Crystal & Symmetry & Case & Method & Remark & Result \\
\hline
orthorhombic AlAgSSe & I2₁2₁2₁ & mercury substitutional on aluminum (HgAl), substitution level 1/8 & HSE06 & - & computed widest gap near the Fermi level 1.926 eV; computed gap between filled and empty levels 0.000 eV; net spin moment of the cell 1 μB; largest spin moment on one atom 0.143 μB \\
spinel GeCu₂O₄ & - & gallium substitutional on germanium (GaGe), substitution level 1/4 & PBE0 & - & computed widest gap near the Fermi level 2.933 eV \\
monoclinic Mg₅P₈ & C2/m & beryllium substitutional on magnesium (BeMg) (site 3 of 3), substitution level 1/20 & HSE06 & - & computed widest gap near the Fermi level 1.160 eV; computed gap between filled and empty levels 1.160 eV \\
NaAlP2S6 & Fdd2 & neutral S vacancy (site 2 of 3), 40-atom cell & HSE06 & - & computed widest gap near the Fermi level 3.167 eV; computed gap between filled and empty levels 3.167 eV \\
tetragonal CuPN₂ & I-42d & - & MGGAC & - & computed widest gap near the Fermi level 2.261 eV; computed gap between filled and empty levels 2.261 eV \\
cubic dimagnesium carbide & Fm-3m & rhodium substitutional on magnesium (RhMg), Rh doping level: 3.85% & HSE06 & doubtful: the cell's symmetry or starting geometry may have kept it from a lower structure & computed widest gap near the Fermi level 0.765 eV; computed gap between filled and empty levels 0.765 eV; net spin moment of the cell 3 μB; largest spin moment on one atom 1.412 μB \\
monoclinic Zn₅Hg₃Te₈ & Cm & copper substitutional on zinc (CuZn) (site 3 of 4), substitution level 1/10 & WC & - & computed widest gap near the Fermi level 0.349 eV; computed gap between filled and empty levels 0.000 eV \\
cubic strontium polonide & Fm-3m & - & HSE06 & - & computed widest gap near the Fermi level 2.246 eV; computed gap between filled and empty levels 2.246 eV \\